Formula; Method; Mean density of states in a window of roughly ±0.4 eV centred on EF [states/eV per atom]; Spin polarization near the Fermi level [%]; Largest atomic spin magnetic moment [Bohr magnetons]
rutile VO2; DFT-PBEsol; 0.541; 69.59; 0.861